PET-OMat-S (machine-learned potential) run on hexagonal Pt2In (P6_3/mmc), at 15 GPa finished: atomic volume = 16 A^3/atom
HSE06+D3 run on trigonal ordered Mo0.5W0.5S1.75Te0.25 (P3m1) finished: atomic volume = 19 A^3/atom